DFT results

We ran HSE06 on Mo_Se in free-standing monolayer 2H-MoSe2 (remark: such values missed their lab check) and found that its (+/0) thermodynamic transition level above the valence band edge is 0.40 eV, its (+/0) thermodynamic transition level below the conduction band edge is 1.57 eV, its CTL (+1/0) w.r.t. vacuum is -5.32 eV, its (0/-) thermodynamic transition level above the valence band edge is 1.35 eV, its (0/-) thermodynamic transition level below the conduction band edge is 0.63 eV and its CTL (0/-1) w.r.t. vacuum is -4.37 eV.
When substitutional tungsten on the sulfur sublattice of an unsupported 2H-WS2 monolayer at 4% tensile biaxial strain is calculated with HSE06 (remark: a charge is only barely stable; such values missed their lab check), the (+/0) thermodynamic transition level above the valence band edge is 0.07 eV, the (+/0) thermodynamic transition level below the conduction band edge is 1.31 eV, the CTL (+1/0) w.r.t. vacuum is -5.82 eV, the (0/-) thermodynamic transition level above the valence band edge is 1.34 eV, the (0/-) thermodynamic transition level below the conduction band edge is 0.04 eV and the CTL (0/-1) w.r.t. vacuum is -4.55 eV.
We ran DD-r2SCAN on the Mg_Zr–Vac_O center in monoclinic O2Zr (P21/c) (in its lowest form at each charge) (remark: a doubtful electronic state; not checked against measurements) and found that its (0/-) thermodynamic transition level above the valence band edge is 4.68 eV, its dε(0/-1)/dP, referenced to the VBM is 6 meV/GPa and its d(E_C − E_T)/dp, 0/-1 level is -4 meV/GPa.
When Re on W's site in free-standing monolayer 2H-WTe2 is calculated with rev-vdW-DF2 (remark: such values missed their lab check), the (+/0) thermodynamic transition level above the valence band edge is 0.62 eV, the (+/0) thermodynamic transition level below the conduction band edge is 0.47 eV, the CTL (+1/0) w.r.t. vacuum is -4.27 eV, the (0/-) thermodynamic transition level above the valence band edge is 1.11 eV, the (0/-) thermodynamic transition level below the conduction band edge is -0.01 eV and the CTL (0/-1) w.r.t. vacuum is -3.79 eV.
When the P_Si–H_i center in 4H-CSi (on the hexagonal site of Si, net spin 0 μB at charge +2 and 1 μB at charge +1, in a metastable form at charge +2) is calculated with r2SCAN (remark: one charge is never the lowest (negative U); the pair isn't bound at some charges; this method missed its lab check), the (2+/+) thermodynamic transition level above the valence band edge is 1.15 eV and the (2+/+) thermodynamic transition level below the conduction band edge is 1.46 eV.
We ran r2SCAN on vanadium replacing silicon in β-N4Si3 (P63/m) (net spin 2 μB at charge -1 and 3 μB at charge -2) (remark: this method missed its lab check) and found that its (-/2-) thermodynamic transition level above the valence band edge is 4.53 eV and its (-/2-) thermodynamic transition level below the conduction band edge is 0.45 eV.
When a P_S center in zincblende SZn (F-43m) (in its lowest form at each charge) is calculated with r2SCAN (remark: one charge would lose its carrier to a band; not checked against measurements), the (+/0) thermodynamic transition level above the valence band edge is -0.17 eV, the dε(+1/0)/dP, referenced to the VBM is -97 meV/GPa and the d(E_C − E_T)/dp, +1/0 level is 156 meV/GPa.
We ran DD-RSH-CAM on a Ru_Sc center in ordered Sc0.125Al0.875N (Cm) (an ordered alloy) (remark: less sure for a partly filled d or f shell) and found that its (3+/2+) thermodynamic transition level above the valence band edge is 0.69 eV, its (3+/2+) thermodynamic transition level below the conduction band edge is 5.32 eV, its (2+/+) thermodynamic transition level above the valence band edge is 1.49 eV, its (2+/+) thermodynamic transition level below the conduction band edge is 4.52 eV, its (+/0) thermodynamic transition level above the valence band edge is 3.50 eV and its (+/0) thermodynamic transition level below the conduction band edge is 2.51 eV.